Calculated properties

* Au2P2Se3S (space group Cm): optB88-vdW cell volume per atom 25 Å³/atom
* GaSF (space group R3m): BEEF-vdW cell volume per atom 21 Å³/atom
* RhPtSi (space group F-43m): hybrid DFT (HSE06) cell volume per atom 15 Å³/atom
* CuAu-ordered Ga2PAs (space group P-4m2): DFT (PBEsol) cell volume per atom 21 Å³/atom
* YAgTe2 (space group P3m1): PET-MAD-S 1.6+D3(BJ) (machine-learned potential) cell volume per atom 31 Å³/atom
* half-Heusler LiMgP: DFT (PBEsol) cell volume per atom 18 Å³/atom
* TiPt3S6Se2 (space group P3m1): r²SCAN+D3(BJ) cell volume per atom 20 Å³/atom
* LiGaSSe (space group R3m): HSE06+D3(BJ) cell volume per atom 18 Å³/atom